First-principles data

At the r2SCAN level, RhSrKF6 (P312) (remark: without LO-TO splitting) shows a highest phonon wavenumber at q = 0 (without LO–TO splitting) of 529 cm⁻¹.